Calculated properties

According to MGGAC, intermetallic NiBi₂ (Pa3̄, cubic) has a density of states within about 0.4 eV of the Fermi level of 0.440 states/eV per atom. At the HISS level, intermetallic Au₅Ag₂Cu(100) surface (I4/mmm, tetragonal) (10.0 Å thick film) shows a theoretical band gap of 0.00 eV. According to DFT-HSE06, a neutral Ti vacancy (Vac_Ti) (site 2 of 5) in Ti₅V₃C₄ (titanium vanadium carbide) (Cm, monoclinic) (calculated in a cell of 36 atoms) has a density of states within about 0.4 eV of the Fermi level of 0.486 states/eV per atom. According to DFT-PBEsol, Sc at the Pd position (Sc_Pd) in intermetallic Pd₃In (Pm3̄m, cubic) (site fraction 1/24) has a lattice constant a of 3.984 Å, a mean distance from the doped site to its 12 nearest neighbours of 2.825 Å and a change in volume per atom of 1.038 %. At the MS0 level, GaBNP(112̄0) surface (P3m1, trigonal) (9.5 Å thick film) shows a theoretical smallest direct gap of 1.544 eV. At the DFT-r2SCAN level, the (100) surface of TiTa (Cmmm) (9.3 Å film) (remark: doubtful: the cells may differ in a second way, such as a distortion that only some of them made, so their differences needn't come from the stated change) shows a distance between the film's outermost nuclei of 7.137 Å. At the DFT-r2SCAN level, a (100) film of CaMgGa2Al (about 11 Å thick) shows a work function of 3.97 eV. According to DFT-PBEsol, MgCd3O4 (Cmmm) has a formation energy of -1.44 eV/atom. According to mBEEF, In at the Al position (In_Al) (site 3 of 5) in intermetallic ZnGa₃Al₁₂ (P4/mmm, tetragonal) (site fraction 1/24) has a density of states within about 0.4 eV of the Fermi level of 0.360 states/eV per atom. According to DFT-PBEsol, Li₂BaSiSTe₃ (Cm, monoclinic) has a bulk modulus of 29 GPa. According to SevenNet-0 (machine-learned potential), SrCuO₂ (strontium copper oxide) (Cmmm, orthorhombic) has an elastic constant C44 of 43.25 GPa, a Poisson's ratio (Hill average) of 0.273, a longitudinal speed of sound in a polycrystal of 5.775 km/s, a transverse speed of sound in a polycrystal of 3.229 km/s and an elastic Debye temperature of 448.5 K. At the DFT-r2SCAN level, the (11-20) surface of LaAuAsH (P3m1) (13.0 Å film) shows an electron affinity of 3.85 eV. According to DFT-r2SCAN, the (100) surface of TiRuAgAl (I-4m2) (3.7 Å film) (remark: doubtful) has a density of states within about 0.2 eV of the Fermi level of 0.462 states/eV per atom. According to DFT-PBEsol, Pb at the Al position (Pb_Al) (site 1 of 2) in CaAl₂O₄ (calcium aluminum oxide) (P2₁/m, monoclinic) (site fraction 1/8) has a substitution energy of 7.77 eV. At the SCAN+rVV10 level, a neutral O vacancy (V_O) (3-fold site) in NaC₂O₂ (P2₁/c, monoclinic) (calculated in a cell of 40 atoms) shows a theoretical widest gap near the Fermi level of 2.517 eV and a theoretical gap between filled and empty levels of 2.517 eV. According to MGGAC, a 2D sheet of Al₂S₂Se (C2/m, monoclinic) (4L) has an electron affinity of 3.47 eV. According to optB88-vdW, a (112̄0)-oriented surface of BaTlAs (barium thallium arsenide) (P3m1, trigonal) (4.6 Å thick film) (remark: doubtful) has a work function of 3.30 eV. According to DFT-HSE06, intermetallic MgHfSn₂(101̄0) surface (R3̄m, rhombohedral) (8.6 Å thick film) has a work function of 3.79 eV. At the BEEF-vdW level, intermetallic W₅Mo (P4/mmm, tetragonal) shows a density of states within about 0.4 eV of the Fermi level of 0.495 states/eV per atom. At the DFT-HSE06 level, a (112̄0)-oriented surface of LaNiSb (lanthanum nickel antimonide) (P6₃/mmc, hexagonal) (4.4 Å thick film) (remark: doubtful: this k-mesh is coarse for a metal) shows an electron affinity of 3.43 eV. At the DFT-r2SCAN level, a neutral Cd vacancy (V_Cd) (site 2 of 4) in Cd₄SnS₃Te₂ (Cm, monoclinic) (calculated in a cell of 30 atoms) shows a density of states within about 0.4 eV of the Fermi level of 0.196 states/eV per atom. At the r²SCAN+D3(BJ) level, AgS₂TaO₇ (Cmcm, orthorhombic) shows a theoretical band gap of 2.54 eV. At the DFT-HSE06 level, P at the Se position (P_Se) (site 3 of 4) in MgCd₅Se₄Te₂ (P3m1, trigonal) (site fraction 1/12) (remark: doubtful: it includes the strain energy of another functional's geometry) shows a substitution energy of 2.54 eV. According to SCAN+rVV10, Li2IrI6 (P-31m) has a formation energy of -0.86 eV/atom. According to r²SCAN+SOC, a neutral Bi vacancy (site 1 of 2) in Bi3InS6 (Cmc21) (40-atom cell, from the pure elements) has a formation energy of 2.85 eV. According to DFT-HSE06, O substituting for F (site 6 of 6) in a sheet of CuV2F12 (2.08% O) has a theoretical widest gap near the Fermi level of 2.307 eV, a theoretical gap between filled and empty levels of 2.307 eV, a net spin moment of the cell of 5 μB and a largest spin moment on one atom of 1.195 μB. At the MACE-MPA-0 (machine-learned potential) level, a (100)-oriented surface of SrVCoP₂ (strontium vanadium cobalt phosphide) (I4̄m2, tetragonal) (3.8 Å thick film) shows a surface energy of 1.17 J/m2. At the DFT-PBEsol level, a (101̄0)-oriented surface of BaMn₃As₃ (barium manganese arsenide) (P6₃/m, hexagonal) (15.0 Å thick film) (remark: doubtful) shows a mean distance to the nearest neighbour of 2.515 Å, a distance between the film's outermost nuclei of 12.79 Å and a shortest distance between two atoms of 2.383 Å. At the DFT-HSE06 level, MgHg4STe4 (I-4m2) shows a theoretical band gap of 0.50 eV. At the PBEsol+D3 level, ordered In₀.₂Ga₀.₈As₀.₈Sb₀.₂(100) surface (Imm2, orthorhombic) (8.3 Å thick film) shows an electron affinity of 3.92 eV. According to DFT-HSE06, a (10-10) film of YCuPb (about 8 Å thick, with Au for the outermost Cu) has a theoretical band gap of 0.00 eV. At the HSE06+D3(BJ) level, a neutral Se vacancy (V_Se) (3-fold site) in Sb₃Se₄ (R3̄m, rhombohedral) (49-site supercell, μ_Se at the Se-rich limit) (remark: doubtful: it includes the strain energy of another functional's geometry) shows a formation energy of 1.22 eV.